Simulation summary

DFT (PBEsol) gives YMnB2 (Pnma) a bulk modulus of 184 GPa.
r2SCAN meta-GGA gives Rh5Pt (Cmmm) a bulk modulus of 281 GPa.
r2SCAN+U predicts that V2DyO4 (Fddd, orthorhombic) has a bulk modulus of 180 GPa.
r2SCAN meta-GGA gives Rh4Co3Zr (P4/mmm, tetragonal) a bulk modulus of 208 GPa.
r2SCAN+rVV10 predicts that Pd2HgPb (Fm-3m) has a bulk modulus of 120 GPa.
r2SCAN+rVV10 predicts that Ga3In5Tl3AuCs8 (P63, hexagonal) has a bulk modulus of 14 GPa.
r2SCAN+U+rVV10 predicts that Ni2CuO4 (P-1, triclinic) has a bulk modulus of 128 GPa.
r2SCAN meta-GGA gives AlScMnYO6 (P31m, trigonal) a bulk modulus of 187 GPa.
DFT (PBEsol) gives Mo2NiLiN4 (Pbcm, orthorhombic) a bulk modulus of 233 GPa.
r2SCAN meta-GGA predicts that SnCuCa2GeAs (P63mc, hexagonal) has a bulk modulus of 58 GPa.
r2SCAN meta-GGA predicts that Fe2ThB2 (I4/mmm, tetragonal) has a bulk modulus of 167 GPa.
r2SCAN meta-GGA predicts that SiP2O7 (P63/m) has a bulk modulus of 95 GPa.
r2SCAN meta-GGA predicts that AlGa2Co2 (P-3m1, trigonal) has a bulk modulus of 120 GPa.
r2SCAN+U gives VAsO4 (Pnma, orthorhombic) a bulk modulus of 98 GPa.
r2SCAN+U gives FeVO5P (C2/c, monoclinic) a bulk modulus of 155 GPa.
r2SCAN meta-GGA predicts that NiCoLa11Sb10Te (P1, triclinic) has a bulk modulus of 59 GPa.
r2SCAN+rVV10 gives Sr3Sn2S7 (Pbam) a bulk modulus of 49 GPa.
r2SCAN+rVV10 predicts that AlGeTe (R-3m, rhombohedral) has a bulk modulus of 32 GPa.
r2SCAN meta-GGA gives Zr4PtSi4 (P21/c) a bulk modulus of 149 GPa.
r2SCAN meta-GGA predicts that BaSrGe4 (P-3m1) has a bulk modulus of 50 GPa.
r2SCAN+U predicts that CaCo3Fe8O16 (R3m) has a bulk modulus of 175 GPa.
r2SCAN meta-GGA gives CoFeSi (P-62m, hexagonal) a bulk modulus of 204 GPa.
r2SCAN meta-GGA predicts that full-Heusler PbPd2Sc has a bulk modulus of 122 GPa.
r2SCAN meta-GGA predicts that Sn5OsRu8ReTa3Lu2 (Pmm2, orthorhombic) has a bulk modulus of 209 GPa.
r2SCAN meta-GGA predicts that SrBa4O5 (I4/m, tetragonal) has a bulk modulus of 78 GPa.
r2SCAN meta-GGA gives Al3O3N (R-3m) a bulk modulus of 234 GPa.
r2SCAN+U predicts that TiCrCa2O6 (P21/c, monoclinic) has a bulk modulus of 192 GPa.
r2SCAN+U gives TaWO5 (P21/m) a bulk modulus of 194 GPa.
r2SCAN meta-GGA gives VMnO2 (R-3m, rhombohedral) a bulk modulus of 173 GPa.
DFT (PBEsol) predicts that Sn2CuTi5 (I4/mcm, tetragonal) has a bulk modulus of 122 GPa.
r2SCAN meta-GGA predicts that SnAuLa (P63mc, hexagonal) has a bulk modulus of 73 GPa.
r2SCAN meta-GGA gives MnMoC (Fdd2, orthorhombic) a bulk modulus of 194 GPa.